First-principles data

crystal, symmetry, system, functional, remark, bulk elastic modulus [GPa]
ordered Cd0.5Zn0.5Se, P-4m2, -, PET-OMAD-S (machine-learned potential), -, 56
CsCl-type RuTi, -, -, optB88-vdW, -, 219
TaNbSb2, P1, P1 order with 69% unlike pairs, PET-OMAD-S (machine-learned potential), -, 140
CaSnO2, P4mm, -, r²SCAN+rVV10, doubtful: the cell is unstable against strain in DFT, 42